Computed values

SevenNet-0 (machine-learned potential) run on IrCoSi2 (P2_1) finished: E_form = -0.60 eV atom⁻¹
rSCAN run on Pb6SnSe7 (R-3) (remark: doubtful: it includes the strain energy of another functional's geometry) finished: E_form = -0.64 eV atom⁻¹
DFT-LDA run on Sr2PbGeO6 (Fm-3m) finished: E_form = -2.32 eV atom⁻¹
DFT (PBE) run on Sc3AlN4 (C2/m) finished: E_form = -1.74 eV atom⁻¹
SevenNet-0 (machine-learned potential) run on CoCu (P6_3/mmc) finished: E_form = 0.13 eV atom⁻¹
SCAN run on MoSi3C4 (P3m1) (remark: doubtful: it includes the strain energy of another functional's geometry) finished: E_form = -0.07 eV atom⁻¹
DFT (PBE) run on CuAsO (Pnma) (remark: doubtful: it includes the strain energy of another functional's geometry) finished: E_form = -0.33 eV atom⁻¹
MACE-MPA-0 (machine-learned potential) run on MoP (P63/mmc) finished: E_form = -0.66 eV atom⁻¹
rSCAN run on GaBP2 (P-4m2) finished: E_form = -0.27 eV atom⁻¹
DFT (PBE) run on Sn5S9Se (P3m1) (remark: doubtful: it includes the strain energy of another functional's geometry) finished: E_form = -0.29 eV atom⁻¹
DFT (PBEsol) run on AuInSe2 (P3m1) finished: E_form = -0.21 eV atom⁻¹
rev-vdW-DF2 run on NbWSe4 (P-3m1) finished: E_form = -0.70 eV atom⁻¹
optB86b-vdW run on MnP-type ZrTe (Pnma) finished: E_form = -0.92 eV atom⁻¹
DFT (PBEsol) run on TaNbMoSi6 (P2) finished: E_form = -0.59 eV atom⁻¹
DFT (PBE) run on rock-salt NbC (remark: doubtful: it includes the strain energy of another functional's geometry) finished: E_form = -0.60 eV atom⁻¹; vs expt.: formation enthalpy -138.1 kJ/mol (cubic, 298 K)
SevenNet-0+D3(BJ) (machine-learned potential) run on CsRbBi2F8 (P2/m) finished: E_form = -2.60 eV atom⁻¹